Within PBEsol + spin-orbit coupling + Landauer transport, the Cu-decorated Σ3(112)/[1-10] STGB in fcc-Ir (taking the place of iridium atoms, 1.38 solute atoms per square nanometre) (remark: the same calculation in r2SCAN missed its lab check on pure metals' clean boundaries; may not be converged) is found to have a specific resistance added to the clean boundary's of 0.092 fΩ m², a specific resistance of 0.694 fΩ m², a mean electron reflection probability of 56.9 % and a Landauer conductance per area of 0.8197 ×10¹⁵ S/m².
Within binary-encounter-Bethe (BEB) theory on Hartree-Fock orbitals with an ωB97M-V threshold, gaseous AgO (name: silver monoxide) (remark: not checked against measurements; Hartree-Fock's electronic state may differ from DFT's) is found to have a total electron-impact ionization cross section at 70 eV of 6.45 Å², a total electron-impact ionization cross section at 100 eV of 6.58 Å², a total electron-impact ionization cross section at 200 eV of 5.73 Å², a total electron-impact ionization cross section at 500 eV of 3.67 Å² and a total electron-impact ionization cross section at 1000 eV of 2.31 Å².
A Zn atom (bonded to 4 O; to 5 O without the defect; 2.67 Å from the defect) at an O vacancy (charge 0; the missing O was bonded to 1 In, 1 Ga and 2 Zn; nearest metals In at 1.5 Å, Ga at 1.8 Å, Zn at 2.2 Å, Zn at 2.7 Å and Ga at 3.5 Å) in amorphous InGaZnO4 cooled from the melt at 3 K/ps was studied in HSE06 on r2SCAN geometries (remark: such values missed their lab check; a learned potential made the glass; includes a lasting rearrangement of the glass), where its quadrupole coupling C_Q of ⁶⁷Zn equals 32.8 MHz.
Within DLPNO-CCSD(T)/CBS//B3LYP-D4 plus ωB97M-V/SMD solvation, Si–Si bond oxidation in SiH2(OH)-SiH2F (Si cluster model) by aqueous HO2⁻ (1 M etchant, +3 explicit H2O, multi-step oxidation) (remark: this method missed its lab check) is found to have a Gibbs energy barrier at 25 °C (largest rise from the reactants or any minimum reached first) of 29.5 kJ/mol and a log10 of the Eyring rate per bond in s⁻¹ (25 °C, 1 mol/L of etchant) of 7.6.
Within r2SCAN ΔSCF on HSE06 geometries, a Hf atom (bonded to 6 O at 1.94 to 2.20 Å; 2.1 Å from the defect's centre; 1.2 Å into the monoclinic HfO2 from the interface) at an O vacancy with added 2 H (charge +4; 1.6 Å into the monoclinic HfO2 from the interface) in a stack of monoclinic HfO2(001)/amorphous SiO2 stack (remark: atoms' shifts narrowly missed their lab check; one small model of the interface; the passivant doesn't stay bonded at the defect; a final state kept from drawing electrons into an empty level; the frozen core made Hf's shifts 21% too large in test molecules) is found to have a core-level Hf 4f binding-energy shift (relative to the same atom without the defect) of 1.61 eV.
the gas-phase dissociation RhCp(thf)⁺ → Rh(thf) + Cp⁺ (thf: tetrahydrofuran) was studied in ωB97M-V//ωB97X-D3(BJ) (remark: not checked against measurements; a ground state's spin is unsure), where its dissociation energy at 0 K equals 6.16 eV.
An O atom (bonded to 2 In and 2 Ga; 3.21 Å from the defect) at interstitial H (charge +1; as a hydroxyl; nearest metals In at 2.5 Å, Zn at 2.7 Å, In at 2.8 Å, Ga at 2.9 Å and In at 3.1 Å) in amorphous In-Ga-Zn oxide (In:Ga:Zn = 2:1:2) was studied in r2SCAN meta-GGA (remark: not checked against measurements; a learned potential made the glass; without the cell's charged background, about 0.2 eV higher per unit of positive charge; with the core hole its sign may differ), where its initial-state O 1s binding-energy shift (relative to its element's mean in the defect-free film) equals -0.02 eV and its initial-state O 1s binding-energy shift (relative to the same atom without the defect) equals 0.08 eV.
N2H4 adsorbed on Si0.5Ge0.5(100) with OH on the Si and H on the Ge of each dimer, on alternate sides of the row (molecular adsorption, coverage 0.82 nm⁻²) was studied in rev-vdW-DF2//r2SCAN+rVV10 (remark: not checked against measurements; one random arrangement of the alloy), where its adsorption energy (negative if bound) equals -0.77 eV.
3C-SiC (space group F-43m) doped with 1.8×10²¹ cm⁻³ Sb occupying 3.7% of the C sites (periodic dopants in charge state q = 0, undoped lattice parameters from r2SCAN, w/o SOC) was studied in LAK on r2SCAN geometries (remark: not checked against measurements), where its number of free electrons per dopant equals 1.
Within harmonic transition-state theory on rev-vdW-DF2, splitting of CH2CN* into CH2* + CN* on the mixed aluminum/cobalt-terminated CoAl(110) surface (remark: this method missed its lab check on barriers) is found to have a log10 of the forward rate constant in s⁻¹ (200 °C) of 2.0, a log10 of the forward rate constant in s⁻¹ (300 °C) of 4.0, a log10 of the forward rate constant in s⁻¹ (400 °C) of 5.3 and a log10 of the backward rate constant in s⁻¹ (300 °C, per site at unit coverages) of 2.7.
PF* + * → F* + P* on Mo(110), with * a surface site was studied in optB88-vdW//rev-vdW-DF2 (remark: not checked against measurements), where its reaction energy (each species adsorbed separately) equals -1.12 eV.
the gas-phase reaction WOCl4(OMe2) → WOCl4 + Me2O was studied in r2SCAN-D4//PBE0-D3(BJ) (remark: this method missed its lab check), where its bond dissociation enthalpy at 298 K equals 61.1 kJ/mol.